Simulation summary

At the DFT-r2SCAN level, an O atom (bonded to 3 In and 1 Ga; 3.29 Å from the defect) at an O vacancy holding two H (charge 0; as two H on metals; the missing O was bonded to 2 In and 1 Ga; nearest metals Ga at 1.9 Å, In at 2.0 Å, In at 2.5 Å, Zn at 3.1 Å and Ga at 3.4 Å) in a-InGaZnO4 (cooling rate 3 K/ps) (remark: not checked against measurements; a learned potential made the glass; with the core hole its sign may differ) shows an initial-state O 1s binding-energy shift (relative to its element's mean in the defect-free film) of 0.30 eV and an initial-state O 1s binding-energy shift (relative to the same atom without the defect) of 0.09 eV.